First-principles data

[r²SCAN] rhombohedral Ni6MnFe2Si3O16 [R3m, no. 160] (remark: the magnetic order is undecided): net magnetization = 0.6 μB/atom
[r²SCAN+rVV10] monoclinic PtTi2Te4 (platinum titanium telluride) [C2/m, no. 12]: net magnetization = 0.0 μB/atom
[r²SCAN] tetragonal La3Cr2N6 (lanthanum chromium nitride) [I4/mmm, no. 139]: net magnetization = 0.0 μB/atom
[r²SCAN] triclinic Ag2SiO5 [P-1, no. 2]: net magnetization = 0.0 μB/atom
[r²SCAN] triclinic Ni3BeSi4 (nickel beryllium silicide) [P-1, no. 2]: net magnetization = 0.0 μB/atom
[r²SCAN+rVV10] Sr2AgGe [Amm2] (remark: the magnetic order is undecided): net magnetization = 0.1 μB/atom
[r²SCAN+U] rhombohedral Mg19Al2V6O28 (magnesium aluminum vanadium oxide) [R3, no. 146]: net magnetization = 0.0 μB/atom
[r²SCAN] tetragonal Fe-Rh-Pd compound Fe4Rh3Pd [P4/mmm, no. 123]: net magnetization = 2.1 μB/atom